| crystal | system | functional | remark | result |
|---|---|---|---|---|
| double-layer PtS₂ with a 180° interlayer rotation and atomic planes stacked AbC CbA from bottom to top | under -4% biaxial strain, stacking listed bottom to top, anions in uppercase | rev-vdW-DF2 | not checked against measurements; sensitive to the choice of valence shells | energy relative to AbC AcB stacking 80.32 meV per unit cell; interlayer spacing between the facing atomic planes 3.666 Å |
| antiparallel 2L SnSe₂ at the AbC AcB → AbC BaC sliding midpoint | under +2% biaxial strain, stacking listed bottom to top, anions in uppercase | DFT (LDA) | not checked against measurements | energy relative to AbC AcB stacking 39.13 meV per unit cell; interlayer spacing between the facing atomic planes 2.799 Å |
| antiparallel 2L SnS₂ at the AbC AcB → AbC BaC sliding midpoint | under +2% biaxial strain, stacking listed bottom to top, anions in uppercase | optB86b-vdW | not checked against measurements; sensitive to the choice of valence shells | energy relative to AbC AcB stacking 21.91 meV per unit cell; interlayer spacing between the facing atomic planes 3.048 Å |
| antiparallel 2L HfS₂ at the AbC AcB → AbC BaC sliding midpoint | under +4% biaxial strain, stacking listed bottom to top, anions in uppercase | r²SCAN+rVV10 | not checked against measurements | energy relative to AbC AcB stacking 13.17 meV per unit cell; interlayer spacing between the facing atomic planes 3.185 Å |
| antiparallel bilayer of PtSe2 with its upper layer shifted 1/6 of the cell's long diagonal from AbC CbA stacking | at -4% biaxial strain, sites lettered from the bottom, anions in capitals, AbC AcB is at 1/3 | r²SCAN+rVV10 | not checked against measurements | energy relative to AbC AcB stacking 51.97 meV per unit cell; interlayer spacing between the facing atomic planes 3.577 Å; electrostatic potential step (vacuum above minus below) 9.2 mV |
| antiparallel 2L HfSe₂ at the AbC AcB → AbC BaC sliding midpoint | under +2% biaxial strain, stacking listed bottom to top, anions in uppercase | r²SCAN+rVV10 | not checked against measurements | energy relative to AbC AcB stacking 13.50 meV per unit cell; interlayer spacing between the facing atomic planes 3.300 Å |
| an antiparallel bilayer of ZrSe2 with its upper layer shifted 5/12 of the cell's long diagonal from AbC CbA stacking | at -4% biaxial strain, sites lettered from the bottom, anions in capitals, AbC AcB is at 1/3 | r²SCAN+rVV10 | not checked against measurements | energy relative to AbC AcB stacking 6.80 meV per unit cell; interlayer spacing between the facing atomic planes 3.198 Å; electrostatic potential step (vacuum above minus below) 61.4 mV |